DD-PBE0 on HSE06 geometries predicts that substitutional Be next to interstitial C in C (space group Fd-3m) (charge -1, spin 1/2, about C1 symmetry, nucleus: C with 3 C at 1.51 to 1.53 Å and 1 Be at 1.65 Å, 2.25 Å from the atom with the most spin) (remark: this charge is never the stable one) has an isotropic ¹³C hyperfine coupling a of 54.1 MHz, an axial ¹³C hyperfine coupling b (A∥ = a + 2b) of 6.80 MHz and a net spin on the atom (in its Voronoi cell) of 0.060 electrons.